DFT results

* Bi<sub>2</sub>I<sub>4</sub>O<sub>13</sub> (P2<sub>1</sub>2<sub>1</sub>2<sub>1</sub>): r²SCAN+rVV10 magnetic moment 0.00 μB per atom
* Ag<sub>2</sub>In<sub>2</sub>S<sub>3</sub>Se (C2): r²SCAN+rVV10 magnetic moment 0.00 μB per atom
* GeO<sub>32</sub>Ti<sub>7</sub>Zn<sub>16</sub> (C2/m): r²SCANh magnetic moment 0.00 μB per atom
* Li2Ti4O7(OH) (Pc): DFT (r2SCAN) (remark: the magnetic order is undecided) magnetic moment 0.00 μB per atom